α-cristobalite SiO2(101) with 4.9 single silanols per nm², band of the skeletal bend at CH bonded to two C and Ru (mixed with the bend of CH bonded to two C and Ru; skeletal bend at Ru bonded to five C and two O; the higher in wavenumber of 2 such; one mode per cell) at the reacting site before the step O-Ru(EtCp)* + N2H4 → O-Ru(NHNH2)* + EtCpH (earlier: Ru(EtCp)(dmpd) binds at O-H and loses dmpd as Hdmpd; dmpd = 2,4-dimethylpentadienyl), 1.6 nm² cell / r2SCAN+rVV10 / band composition (share of the assigned motion) 34 %